First-principles data

* amorphous In-Ga-Zn oxide (In:Ga:Zn = 3:2:1), O atom (of a hydroxyl; neighbours Ga at 1.96 Å (which has 4 O), In at 2.17 Å (6 O); H at 0.973 Å; 0.97 Å from the defect) at interstitial H (charge -1; as a hydroxyl; nearest metals Ga at 2.5 Å, In at 2.6 Å, Zn at 2.6 Å, Zn at 3.0 Å and In at 3.1 Å): r2SCAN ΔSCF (remark: a learned potential made the glass; it may ionize in a larger cell; metals trap two of the electrons, and in HSE06 such forms are almost never as stable as charge +1; includes a lasting rearrangement of the glass; without the cell's charged background, about 0.2 eV higher per unit of positive charge) O 1s core-level binding energy shift relative to the O average in the defect-free film 1.82 eV
* fluorinated ZnO(101̄0) (wurtzite) with F at 11.9 per nm², O atom (in C5H7O2; bonded to C, and to 2 Zn of the surface) of reacted acetylacetone (enol) (split into C5H7O2 (on Zn) and H (on O)), coverage 0.75 per nm²: HSE06 ΔSCF on r2SCAN+rVV10 geometries (remark: not checked against measurements; the surface is metastable, as it has a lower form; other products may be lower) core-level shift (CLS) of O 1s with respect to O bound to C in the free acetylacetone molecule 0.96 eV
* amorphous ternary oxide containing gallium and zinc in a mole ratio of 1 to 5, O atom (neighbours Zn at 1.92 Å (which has 5 O), Zn at 1.94 Å (4 O), Ga at 1.95 Å (4 O), Zn at 2.02 Å (4 O); 3.64 Å from the defect) at interstitial H (charge -1; as H on metal; nearest metals Zn at 1.6 Å, Ga at 1.7 Å, Ga at 3.1 Å, Zn at 3.2 Å and Zn at 3.4 Å): HSE06 ΔSCF on r2SCAN geometries (remark: not checked against measurements; a learned potential made the glass; usually not the lowest form at this charge; without the cell's charged background, about 0.2 eV higher per unit of positive charge) O 1s core-level binding energy shift relative to the O average in the defect-free film -0.05 eV
* hydroxylated alpha-phase Al₂O₃ (0001) with 15.3 × 10¹⁴ bridging OH groups per cm², O atom (in a molecule with no bond to the surface; bonded to C; one of 3 alike) of intact adsorbed tricarbonyl(2,3-dimethylbutadiene)ruthenium, coverage 0.73 per nm²: HSE06 ΔSCF on r2SCAN+rVV10 geometries (remark: not checked against measurements) core-level O 1s binding-energy shift (relative to O bonded to C in gaseous Ru(dmbd)(CO)3) -1.16 eV
* SiO₂ on Si₀.₇₅Ge₀.₂₅(110) biaxially strained to the Si lattice constant, O atom (bonded to 1 P at 1.59 Å and 1 Si at 1.60 Å with an angle of 159°; bonded to the added P; 3.9 Å into the amorphous SiO2 from the interface) at a Si dangling bond (backed by three O) with P in place of the Si (charge 0; 4.3 Å into the amorphous SiO2 from the interface) in a stack: HSE06 ΔSCF (remark: atoms' shifts narrowly missed their lab check; one small model of the interface) O 1s XPS peak shift toward higher binding energy from the average position inside the amorphous SiO₂ before the defect is introduced -0.25 eV
* (001)Si/SiO₂ structure, O atom (bonded to 2 Si at 1.61 to 1.62 Å with an angle of 138°; 3.8 Å from the defect's centre; 0.3 Å into the Si from the interface) at C on Si's site with added H (charge 0; spin moment 1 μB; 3.7 Å into the Si from the interface) in a stack: r2SCAN ΔSCF on HSE06 geometries (remark: atoms' shifts narrowly missed their lab check; one small model of the interface; the mean of any spin-split line; includes this model's interface dipole) O 1s XPS peak shift toward higher binding energy from the average position inside the amorphous SiO₂ before the defect is introduced -1.03 eV
* α-cristobalite SiO₂(101) surface with 4.9 single silanol groups per nm², O atom (in F4HO2W; bonded to O and W) of the adsorbed product of the step O-WF5* + H2O2 → O-WF4(OOH)* + HF (earlier: WF6 binds at O-H and loses F as HF), coverage 0.61 per nm²: HSE06 ΔSCF on r2SCAN+rVV10 geometries (remark: not checked against measurements; the product may have lower forms; less sure, as electrons probably drifted into a level that the hole pulls down) O 1s BE shift (ref. O bound to H and O in H₂O₂ gas) -1.42 eV
* ordered Hf₀.₅Zr₀.₅O₂ [#7], tantalum–carbon defect pair (Ta_Hf–C_O), polar orthorhombic phase, Hf and Zr in alternate (001) planes, charge +3, on the O site with 2 Hf at 2.04 to 2.13 Å and 1 Zr at 2.17 Å, atom: O with 1 C at 1.51 Å, 1 Ta at 2.05 Å, 1 Zr at 2.35 Å and 1 Hf at 2.65 Å, 1.5 Å from the defect: r2SCAN ΔSCF (remark: such values missed their lab check) O 1s core-level shift relative to the same site in the perfect crystal 2.21 eV, O 1s binding energy minus its site-averaged value in the defect-free lattice 1.99 eV, initial-state component of the oxygen 1s XPS chemical shift, referenced to the same crystallographic site in the defect-free host 2.33 eV, final-state relaxation contribution to the O 1s BE shift from the perfect-lattice value at the same site -0.12 eV